DFT results

SnPb4SeTe4 in No. 166; r²SCAN+rVV10; mean atomic volume 33 Å³ per atom